DFT results

Within DFT (PBEsol), the (010) facet of SnHfS<sub>4</sub> in Pc, #7 (6.3 Å film) is found to have an ionization potential (IP) of 6.18 eV.
Within DFT-LDA, a sheet of PbPTe3 is found to have an ionization potential (IP) of 5.45 eV.
A two-dimensional crystal of SnSiS<sub>2</sub>Se<sub>2</sub> in Pm, #6 (1 layer) was studied in r²SCAN+D3(BJ) (remark: doubtful), where its ionization potential (IP) equals 5.94 eV.
Within r2SCAN meta-GGA, the (11-20) facet of Ga<sub>2</sub>In<sub>2</sub>As<sub>3</sub>Sb in R3m, #160 (10.6 Å film) is found to have an ionization potential (IP) of 5.01 eV.
Within DFT-LDA, a sheet of WMoSeTe3 in Pm (1 layer) (remark: doubtful) is found to have an ionization potential (IP) of 5.26 eV.
Within HSE06@PBE, the (100) facet of Al<sub>2</sub>GaAs<sub>3</sub> in I-4m2, #119 (8.1 Å film) is found to have an ionization potential (IP) of 5.63 eV.
Within DFT (PBEsol), the (001) facet of reidite (ZrSiO<sub>4</sub>) in I4<sub>1</sub>/a, #88 (7.8 Å film) is found to have an ionization potential (IP) of 7.45 eV.
A (11-20) slab of HgCdS<sub>2</sub> (about 8 Å thick, with Se for the outermost S) was studied in DFT (PBE), where its ionization potential (IP) equals 5.63 eV.
Within HSE06 hybrid DFT, the (100) facet of GeSi<sub>2</sub> in C2/m, #12 (5.8 Å film, hydrogen-capped) is found to have an ionization potential (IP) of 5.30 eV.
Within WC, the (11-20) facet of InBP<sub>2</sub> in R3m, #160 (3.7 Å film) is found to have an ionization potential (IP) of 5.42 eV.
Within HSEsol, a sheet of PtS2 in P-3m1 (3 layers) is found to have an ionization potential (IP) of 5.86 eV.
Within DFT (PBE), the (11-20) facet of Cs<sub>2</sub>FI in R-3m, #166 (9.6 Å film) is found to have an ionization potential (IP) of 5.16 eV.
A sheet of α-SnO in P4/nmm (2 layers) was studied in DFT-LDA, where its ionization potential (IP) equals 4.77 eV. Experiment gives SnO (P4/nmm) an ionisation energy of 4.65 eV (film, p-type, measured in air, photoelectron spectroscopy in air).
Within r²SCAN+rVV10, a two-dimensional crystal of Sb<sub>2</sub>Te<sub>3</sub> in R-3m, #166 (3 layers) is found to have an ionization potential (IP) of 4.63 eV.
Within PBE0@PBE, an isolated sheet of AlCl3 in #12 (4L) is found to have an ionization potential (IP) of 9.15 eV.
A sheet of hexagonal GaTe in P63/mmc (1 layer) was studied in PBE+D3(BJ), where its ionization potential (IP) equals 5.33 eV. In the lab, GaTe (C2/m) shows an ionisation energy of 4.95 eV.
Within PBE+D3(BJ), a two-dimensional crystal of tetragonal AgI (3 layers) is found to have an ionization potential (IP) of 5.45 eV.
Within DFT (PBE), the (0001) facet of lonsdaleite Si (12.7 Å film, hydrogen-capped) is found to have an ionization potential (IP) of 4.57 eV.
The (001) facet of TiZrO<sub>4</sub> in P2/c, #13 (5.2 Å film) was studied in HSEsol, where its ionization potential (IP) equals 7.35 eV.
The (110) facet of SnKCsCl<sub>6</sub> in F-43m, #216 (11.1 Å film) was studied in PBE0@PBE, where its ionization potential (IP) equals 8.67 eV.
Within HSE06 hybrid DFT, a (001) slab of PbS (about 15 Å thick, with Zn for the outermost Pb) is found to have an ionization potential (IP) of 5.48 eV.
Within PBE+D3(BJ), a two-dimensional crystal of HfS<sub>2</sub> in P6<sub>3</sub>mc, #186 (2 layers) is found to have an ionization potential (IP) of 6.30 eV.
Within DFT (PBE), the (010) facet of Ga<sub>2</sub>GeSiO<sub>7</sub> in Cm, #8 (8.1 Å film) is found to have an ionization potential (IP) of 7.35 eV.
Within DFT (PBE), the (11-20) facet of In<sub>5</sub>P<sub>2</sub>As<sub>3</sub> in R3m, #160 (6.5 Å film) is found to have an ionization potential (IP) of 5.03 eV.
The (110) facet of antifluorite Li<sub>2</sub>O (14.7 Å film) was studied in DFT (PBE), where its ionization potential (IP) equals 4.88 eV.
Within r2SCAN meta-GGA, the (010) facet of GeCSi<sub>6</sub> in Cm, #8 (3.7 Å film) is found to have an ionization potential (IP) of 5.22 eV.
Within DFT (PBE), the (100) surface of Ga2AlAsSb2 in Imm2 (6.4 Å film) is found to have an ionization potential (IP) of 4.70 eV.
Within DFT (PBEsol), the (11-20) facet of Zn<sub>3</sub>Cd<sub>2</sub>S<sub>5</sub> in R3m, #160 (3.9 Å film) is found to have an ionization potential (IP) of 6.14 eV.
Within PBE0@PBE, the (11-20) facet of Al<sub>2</sub>CS in R3m, #160 (3.5 Å film) is found to have an ionization potential (IP) of 5.80 eV.
Within PW91, the (110) facet of InSb-I (18.8 Å film) is found to have an ionization potential (IP) of 4.38 eV. In experiments on it, the ionisation energy is 4.77 eV (single crystal, (110) face, photoelectric threshold).
A two-dimensional crystal of rucklidgeite (Bi<sub>2</sub>PbTe<sub>4</sub>) (1 layer) was studied in rev-vdW-DF2, where its ionization potential (IP) equals 5.58 eV.
Within DFT (PBEsol), a two-dimensional crystal of Bi<sub>2</sub>BrICl<sub>4</sub> (remark: doubtful) is found to have an ionization potential (IP) of 7.27 eV.